Computed values

At the PBEsol level, Sr2PdSiC6 in R3m shows a mass density of 4.34 g/cm3 and a DOS at the Fermi level of 0.38 per eV per atom.
According to r2SCAN, HfNb4Mo in P-3m1 has a mass density of 9.90 g/cm3, an energy relative to competing phases of 82 meV/atom and a DOS at the Fermi level of 1.39 per eV per atom.
According to r2SCAN+rVV10, LiPtIn2 in Fm-3m has a mass density of 10.38 g/cm3, an energy relative to competing phases of 13 meV/atom, an energy of cohesion of 3.85 eV per atom and a DOS at the Fermi level of 0.22 per eV per atom.
At the r2SCAN level, Ba3Sr2Ge3 in I-42m shows a mass density of 4.65 g/cm3, an energy relative to competing phases of 43 meV/atom, an energy of cohesion of 3.30 eV per atom and a DOS at the Fermi level of 0.30 per eV per atom.
According to rev-vdW-DF2, alpha-ZrNCl in Pmmn has a mass density of 3.93 g/cm3 and an energy relative to competing phases of 56 meV/atom.
According to r2SCAN, MgSb in P6_3/mmc has a mass density of 4.67 g/cm3, an energy relative to competing phases of 207 meV/atom, an energy of cohesion of 2.35 eV per atom and a DOS at the Fermi level of 0.62 per eV per atom.
According to r2SCAN+rVV10, Sr2AcCu3O6 in C2/m has a mass density of 7.04 g/cm3, an energy relative to competing phases of 22 meV/atom, an energy of cohesion of 5.25 eV per atom and a DOS at the Fermi level of 0.14 per eV per atom.
At the r2SCAN+rVV10 level, RbSCN in Cm shows a mass density of 2.59 g/cm3, an energy relative to competing phases of 48 meV/atom and an energy of cohesion of 4.62 eV per atom.